r²SCAN run on Pb2Cr3As2O2 in I-4m2, -2% biaxial strain in the (001) plane (remark: doubtful: it relaxed to a cell whose proportions differ from the given one's by over 8%) finished: magnetization M = 0.38 μB per atom
PBEsol run on MnBi2AlO6 in R3 finished: magnetization M = 0.40 μB per atom